Computed values

Neutral $\mathrm{Ga_{Mg}}$ in MgPd$_2$Ga (Fm$\bar{3}$m) (32-atom simulation cell) was studied in r2SCAN meta-GGA, where its electronic DOS in a window of about ±0.4 eV centered on the Fermi energy equals 0.366 states/eV per atom.
Within r2SCAN meta-GGA, a RhGaSb(110) slab (F$\bar{4}$3m) (film thickness 10.8 Å) is found to have a work function of 4.70 eV.
Within HSE06 hybrid DFT, an Al$_2$SiS(110) slab (I$\bar{4}$2d) (film thickness 11.7 Å) is found to have an electron affinity (EA) of 4.27 eV.
Within DFT (PBEsol), neutral $\mathrm{V_{Au}}$ (site 5 of 5) in Au$_{12}$Ag$_3$Ga (P4/mmm) (32-site supercell, all Δμ = 0 relative to the elemental phases) is found to have a defect formation energy of 0.42 eV.
A neutral Cu vacancy (site 3 of 3) in Ti4Cu3Al (P4mm) (32-atom cell) was studied in r2SCAN meta-GGA, where its average outward relaxation of the first-neighbor shell around the defect equals -0.067 Å and its maximum change in position of a host atom equals 0.146 Å.
Within HSE06 hybrid DFT, a MgSnFeF$_6$(100) slab (C2) (film thickness 7.9 Å) is found to have a surface formation energy of 0.33 J m⁻².
an AlB$_2$PAs$_2$(100) slab (Imm2) (film thickness 8.8 Å) was studied in HSE06 hybrid DFT, where its IP equals 5.85 eV.
$\mathrm{In_{Au}}$ (next to 8 Au and 4 Cu) in Au$_4$Cu (I4/mmm) (1-in-20 replacement) was studied in HSE06 hybrid DFT (remark: doubtful: the k-mesh, or the interpolation on it, may be too coarse), where its electronic DOS in a window of about ±0.4 eV centered on the Fermi energy equals 0.223 states/eV per atom.